DFT results

1. YbCd2Sn [P4/mmm]: DFT-r2SCAN r2SCAN resistivity of a square wire of width 8 nm at 300 K 28.9 μΩ·cm